crystal; space group; system; functional; density of states within about 0.4 eV of the Fermi level [states/eV per atom]
HfZrCN; P3m1, trigonal; Hf-site Ti, on 1 of 9 sublattice sites; optB88-vdW; 0.319
ordered Zr0.5Ti0.5W6; Cmmm, orthorhombic; -; PW91; 0.595